DFT results

Cs4Zn2TeS3 [Pmc21]; HSEsol; cell volume per atom 33.5 Å3/atom
Ag2RuTaO6 [P21/c]; DFT-r2SCAN; largest atomic magnetic moment 1.33 μB; saturation magnetisation μ_0M_s 0.00 T; magnitude of the spin polarization at the Fermi level 0.0 %; lowest energy among non-FM spin configurations, referenced to FM -121.7 meV per magnetic atom